compound; symmetry; case; method; result
Y6PdIn2; P-62m; -; DFT-PBEsol; average DOS within approximately ±0.4 eV of the Fermi level 1.358 states/eV per atom
Ru3Pt3Ag4Cu4; P-1, No. 2; -; HSEsol; average DOS within approximately ±0.4 eV of the Fermi level 0.481 states/eV per atom
Zr3TiC2Sn2; P3m1, No. 156; neutral missing zirconium atom (v_Zr) (site 2 of 3), supercell size: 32 atoms; TPSS; average DOS within approximately ±0.4 eV of the Fermi level 0.367 states/eV per atom
D019 WCo3; -; aluminum replacing cobalt (Al_Co), 1 out of 18; r2SCAN+rVV10; "average DOS within approximately ±0.4 eV of the Fermi level 0.614 states/eV per atom; spin polarization around the Fermi energy 6.83 %; net magnetic moment of the simulation cell (spin only) 8.057 μB; maximum local spin moment 1.010 μB"
Y3PdAg2; P4/mmm, No. 123; platinum replacing palladium (Pt_Pd), 1 out of 4; DFT-PBEsol; average DOS within approximately ±0.4 eV of the Fermi level 0.765 states/eV per atom
LaZr2Ir2; I4/mmm, No. 139; neutral iridium self-interstitial (Ir_i), supercell size: 25 atoms; HSEsol; average DOS within approximately ±0.4 eV of the Fermi level 0.562 states/eV per atom
WPd2; I4/mmm, No. 139; molybdenum replacing tungsten (Mo_W), Mo doping level: 20%; DFT-r2SCAN; average DOS within approximately ±0.4 eV of the Fermi level 0.689 states/eV per atom
PdBiTe; P213, No. 198; -; DFT (LDA); average DOS within approximately ±0.4 eV of the Fermi level 0.444 states/eV per atom